DFT results

MAX-phase Ti2GaC, (10-11) slab, terminated by half a layer of C, with Ga beneath / r²SCAN / outward relaxation of surface C atoms relative to the slab center -0.27 Å
Li5AlO4 (space group Pbca), Si on Al's site, in the growth that favours it most / r2SCAN with HSE06 band edges / E_f(q = +1, EF = E_VBM) -4.00 eV